Simulation summary

According to r2SCAN meta-GGA, NiSn6Tm2 (Cmmm) has a resistivity times mean free path along worst axis of 46.0 ×10⁻¹⁶ Ω m².
According to r2SCAN meta-GGA, La3BS6 (Cmc21) has a shear modulus of 23.6 GPa, a Young's modulus of 62.8 GPa, a Poisson ratio of 0.33, a density of 4.15 g/cm³, a hydrostatic bulk modulus of 61.6 GPa and a universal anisotropy index of 0.21.
At the r2SCAN meta-GGA level, Mn2TiW (P4/mmm) shows a mean Bader basin volume (Ti) of 9.2 Å³, a mean Bader basin volume (W) of 16.7 Å³ and a mean Bader basin volume (Mn) of 13.1 Å³.
According to r²SCAN+rVV10, BiLiPb2Se4 (P2/m) has a volume of 26.4 Å³ per atom.